Computed values

1. Fe5Pt4Ni7 (space group Pmmm), Zn substituting for Ni (site 1 of 5), 14.3% Zn: GAM density of states within about 0.4 eV of the Fermi level 0.802 states/eV per atom, spin polarisation near the Fermi level -65.23 %, net spin moment of the cell 21.12 μB, largest spin moment on one atom 3.190 μB
2. Nb₅Te₄ (space group I4/m, #87), W(Nb) (7-fold site), site fraction 1/15: rMS-RPBEl density of states within about 0.4 eV of the Fermi level 0.610 states/eV per atom
3. ZnCoRh₂Sc₄ (space group R3̄m, #166): HSE06 hybrid DFT density of states within about 0.4 eV of the Fermi level 0.403 states/eV per atom
4. In₂Mg (space group C2/c, #15), Cd(Mg), site fraction 1/8: vdW-DF3-opt1 density of states within about 0.4 eV of the Fermi level 0.403 states/eV per atom
5. Al₈Mo₃ (space group C2/m, #12), Li(Al) (site 4 of 4), site fraction 1/24: HSE06 hybrid DFT density of states within about 0.4 eV of the Fermi level 0.188 states/eV per atom
6. Cu₄Sc₃Si₂ (space group P6̄2m, #189): r2SCAN meta-GGA density of states within about 0.4 eV of the Fermi level 0.487 states/eV per atom
7. CoVGe (space group Pnma, #62): r²SCAN+rVV10 density of states within about 0.4 eV of the Fermi level 0.763 states/eV per atom
8. RhY₃Ge₃ (space group P1̄, #2): HSE03 density of states within about 0.4 eV of the Fermi level 0.454 states/eV per atom
9. TiSn2PtS8 (space group P2/m): rev-vdW-DF2 density of states within about 0.4 eV of the Fermi level 0.212 states/eV per atom
10. ZrHfCN (space group I4̄m2, #119), B(C), site fraction 1/8: mBEEF density of states within about 0.4 eV of the Fermi level 0.233 states/eV per atom
11. Cu6AlSn (space group P-6m2): r2SCAN meta-GGA density of states within about 0.4 eV of the Fermi level 0.280 states/eV per atom
12. Mg5LaY2 (space group I4/mmm), neutral B interstitial, 40-atom cell: DFT-LDA density of states within about 0.4 eV of the Fermi level 0.777 states/eV per atom
13. MoTa₂N₃ (space group P6̄m2, #187), V(N)⁰ (next to 6 Ta), 24 atoms per supercell: BEEF-vdW density of states within about 0.4 eV of the Fermi level 0.397 states/eV per atom
14. AuPd₂Zr (space group I4/mmm, #139): DFT-LDA density of states within about 0.4 eV of the Fermi level 0.351 states/eV per atom
15. NbZr₄CN₄ (space group R3m, #160), V(Zr)⁰ (site 4 of 4), 30 atoms per supercell: v2-sregTM density of states within about 0.4 eV of the Fermi level 0.266 states/eV per atom
16. Ti8Co2PdSb4 (space group C2): DFT (PBEsol) density of states within about 0.4 eV of the Fermi level 0.945 states/eV per atom